HSE06 ΔSCF on r²SCAN geometries gives an O atom (neighbours In at 2.15 Å (which has 5 O), In at 2.16 Å (6 O), In at 2.18 Å (6 O), In at 2.42 Å (5 O); 2.75 Å from the defect) at an O vacancy (charge 0; the missing O was bonded to 4 In; nearest metals In at 1.8 Å, In at 1.9 Å, In at 2.2 Å, In at 2.9 Å and In at 3.5 Å) in In₂O₃ with an amorphous structure (remark: not checked against measurements; a learned potential made the glass; it may ionize in a larger cell) a core-level O 1s binding-energy shift (relative to its element's mean in the defect-free film) of -0.06 eV.

PBEsol ΔSCF on r²SCAN+rVV10 geometries predicts that an O atom (bonded to C, and to Zr of the surface) of intact adsorbed RuCpEt(CO)2 on hydroxylated m-ZrO₂(1̄11) at a bridging OH coverage of 4.5 nm⁻² (coverage 0.75 per nm²) (remark: not checked against measurements) has a core-level O 1s binding-energy shift (relative to O bonded to C in gaseous RuCpEt(CO)2) of -0.30 eV.

PBEsol ΔSCF on HSE06 geometries predicts that an O atom (bonded to 2 Si at 1.62 to 1.64 Å with an angle of 140°; 2.6 Å from the defect's centre; 5.1 Å into the amorphous SiO2 from the other interface) at an O vacancy (charge 0; 5.6 Å into the amorphous SiO2 from the interface) in a stack of SiO₂ on (111) silicon (remark: atoms' shifts narrowly missed their lab check; one small model of the interface) has a core-level O 1s binding-energy shift (relative to the same atom without the defect) of -0.33 eV, an initial-state part of the O 1s shift (relative to the same atom without the defect) of -0.09 eV and a final-state (screening) part of the O 1s shift (relative to the same atom without the defect) of -0.24 eV.

HSE06 ΔSCF on r²SCAN geometries gives an O atom (neighbours Ga at 1.83 Å (which has 4 O), Zn at 1.92 Å (4 O), In at 2.09 Å (6 O)) in a-In–Ga–Zn–O with cation ratio In:Ga:Zn = 2:3:1 (defect-free, quenched sample 7) (remark: not checked against measurements; a learned potential made the glass) a core-level O 1s binding-energy shift (relative to its element's mean in the defect-free film) of -0.09 eV.

PBEsol ΔSCF on r²SCAN geometries gives an O atom (bonded to 3 Hf at 1.98 to 2.13 Å; 3.4 Å from the defect's centre; 4.3 Å into the monoclinic HfO2(001) from the electrode's outer plane) at Nb on Hf's site (2.2 Å into the monoclinic HfO2(001) from the electrode's outer plane) in a stack of monoclinic HfO2(001) between Ti3AlC(001) electrodes (remark: atoms' shifts narrowly missed their lab check; one small model of the interface; the stack's own moments are left out; the shift's zero is unsure by a few tenths of an eV) a core-level O 1s binding-energy shift (relative to the mean line 3 to 5.5 Å from the metal in the monoclinic HfO2(001) without the defect) of -0.58 eV, an initial-state part of the O 1s shift (relative to the mean line 3 to 5.5 Å from the metal in the monoclinic HfO2(001) without the defect) of -0.63 eV and a final-state (screening) part of the O 1s shift (relative to the mean line 3 to 5.5 Å from the metal in the monoclinic HfO2(001) without the defect) of 0.05 eV.

PBEsol ΔSCF on HSE06 geometries gives an O atom (bonded to 1 Ga at 1.97 Å, 2 Zn at 1.99 to 2.04 Å and 1 In at 2.36 Å; 2.9 Å from the defect's centre; 3.3 Å into the amorphous InGaZnO4 from the interface) at Cu on Ga's site with added H (charge -1; 3.7 Å into the amorphous InGaZnO4 from the interface) in a stack of a-SiO₂-coated a-InGaZnO₄ (model structure 2) (remark: atoms' shifts narrowly missed their lab check; one small model of the interface; includes a wider rearrangement of the stack; a lower structure may be missing) a core-level O 1s binding-energy shift (relative to the mean line inside the amorphous InGaZnO4 without the defect) of -0.13 eV, an initial-state part of the O 1s shift (relative to the mean line inside the amorphous InGaZnO4 without the defect) of -0.01 eV and a final-state (screening) part of the O 1s shift (relative to the mean line inside the amorphous InGaZnO4 without the defect) of -0.12 eV.

r²SCAN ΔSCF predicts that an O atom (neighbours Ga at 1.86 Å (which has 3 O), Ga at 1.91 Å (5 O), Ga at 1.96 Å (5 O); 2.92 Å from the defect) at interstitial H (charge -1; as H on metal; nearest metals Ga at 1.5 Å, Ga at 2.5 Å, Ga at 2.8 Å, Ga at 2.9 Å and Ga at 2.9 Å) in amorphous oxide of Ga and Zn in the atomic ratio 5:1 (remark: not checked against measurements; a learned potential made the glass; usually not the lowest form at this charge; includes a lasting rearrangement of the glass; without the cell's charged background, about 0.2 eV higher per unit of positive charge) has a core-level O 1s binding-energy shift (relative to its element's mean in the defect-free film) of -0.58 eV.